{"compound": "β-Si3N4(0001) covered with NH2 (6.0 nm⁻²) and NH (6.0 nm⁻²)", "system": "band of the scissor of NH2 bonded to Si (5 modes per cell) at the reacting site before the step N-H* + Hf(NEtMe)4 → N-Hf(NEtMe)3* + HNEtMe, cell area 1.5 nm²", "method": "DFT (PBEsol)", "remark": "not checked against measurements", "out-of-plane IR intensity per cell [km/mol]": 150}